Computed values

Compound; Symmetry; System; Theory; Remark; Result
Si₂N₂O; Cmc2₁; diffusion of interstitial potassium, orthorhombic, charge state +1; HSE06 hybrid DFT; -; migration energy barrier along the [0 0 1] direction 0.90 eV
HfZrO₄; Pc; La_Hf-La_Hf complex, chemically ordered alloy; r2SCAN meta-GGA; "the host may rearrange around La_Hf–La_Hf(0); La_Hf–La_Hf can rearrange into a lower defect"; "metastable E(0/+1) - E_VBM 0.00 eV; metastable E(−1/0) - E_VBM 0.32 eV"
LiPrO₂; P2₁/c; F_O defect, Wyckoff site 4e at 0.07, 0.63, 0.8, growth conditions giving the lowest defect formation energy; r2SCAN with HSE06 band edges; further charges may be stable; defect formation energy at mid-gap -0.91 eV
Cu2BeSnS4; I-42m; Cu on Be's site, in the growth that favours it most; r2SCAN with HSE06 band edges; -; "formation energy at the VBM for charge state +1 0.36 eV; formation energy at the VBM for charge state 0 0.00 eV; formation energy at the VBM for charge state -1 0.76 eV"
Y₂AlCrO₆; P2₁/c; (010) surface, outermost layer 2 O, subsurface Y, from the bulk band edges; r2SCAN+U; -; ionisation energy 5.79 eV
Ba₄Nb₂O₉; P6₃/m; v_O defect, atomic position 12i: 0.11, 0.36, 0.61; HSE06 hybrid DFT; -; "E(+1/+2) - E_VBM 3.59 eV; E_CBM - E(+1/+2) 1.57 eV; E(0/+1) - E_VBM 3.62 eV; E_CBM - E(0/+1) 1.54 eV; E(−1/0) - E_VBM 4.52 eV; E_CBM - E(−1/0) 0.63 eV"
BaBi₂F₈; C2/m; (100) surface, outermost layer 2 F, subsurface F, from the bulk band edges; r2SCAN meta-GGA; -; ionisation energy 7.53 eV
Y₂OS₂; P2₁/c; Cr_Y defect, Wyckoff site 4e at 0.36, 0.55, 0.25, growth conditions giving the lowest defect formation energy; r2SCAN with HSE06 band edges; further charges may be stable; formation energy at the VBM for charge state -2 6.96 eV
cubic SnO₂; Pa3̄; Hᵢ defect; HSE06 hybrid DFT; -; "E(0/+1) - E_VBM 2.57 eV; E_CBM - E(0/+1) 0.00 eV"
V0.75Hf0.25B2; P6/mmm; random alloy; r2SCAN meta-GGA; -; heat of formation -0.78 eV/atom
MgZn₂Te₃; Cc; Zn_Te defect, Wyckoff position 4a at (0.37, 0.24, 0.63), chemical potentials most favourable to the defect; r2SCAN+rVV10 with HSE06 band edges; -; defect formation energy at mid-gap 2.75 eV
holmium copper sulfide HoCuS₂; Pnma; holmium-on-copper antisite defect, at the defect's most favorable μ limit; r2SCAN with HSE06 band edges; -; "formation energy at the VBM for charge state +2 0.41 eV; formation energy at the VBM for charge state 0 4.73 eV; formation energy at the VBM for charge state -1 7.38 eV; formation energy at the VBM for charge state -2 10.20 eV; formation energy at the VBM for charge state -3 13.53 eV"
TmNi₄Au; F4̄3m; (100) surface, outermost layer half a plane of Au, subsurface 2 Ni; r2SCAN meta-GGA; -; E_vac − EF 4.71 eV
zircon-type HfSiO₄; -; v_Hf-Hᵢ complex; PBE0; v_Hf–H_i(-5) may not be converged; E(−5/−3) - E_VBM 7.17 eV
Ca₂Pt₂Ag; Immm; (011) surface, outermost layer Pt, subsurface Ca; r2SCAN meta-GGA; -; E_vac − EF 3.19 eV
Bi6SiTe10; R-3m; (0001) surface, ending in Te over Bi, Te, Bi, Te, Te, Bi, Te and Si, from the bulk band edges; r2SCAN+rVV10; -; EA 4.36 eV